r²SCAN+rVV10 gives CdPd2Te6 (R-3) a density of 7.75 g/cm³, an energy above competing phases of 59 meV/atom, a cohesive energy of 3.09 eV/atom and a states at Fermi level of 0.38 per eV per atom. r²SCAN+rVV10 gives TaNClF (C2/m) a density of 5.39 g/cm³ and a cohesive energy of 5.87 eV/atom.